DFT results

| crystal | system | functional | result |
|---|---|---|---|
| SiH4 adsorbed on H-terminated 4H-SiC(000-1), with one H on each top C atom | coverage 1.02 per nm², intact | r²SCAN+rVV10 | shortest nonbonded distance from adsorbate Si to surface H 3.19 Å; largest change in Si-H bond length on adsorption 0.001 Å |
| SiHCl3 on a Si(100)-(2×1) slab whose dimer atoms each carry one H | coverage 0.85 per nm², intact | r²SCAN+rVV10 | shortest nonbonded distance from adsorbate Si to surface H 2.95 Å; largest change in Si-Cl bond length on adsorption 0.004 Å; largest change in Si-H bond length on adsorption 0.003 Å |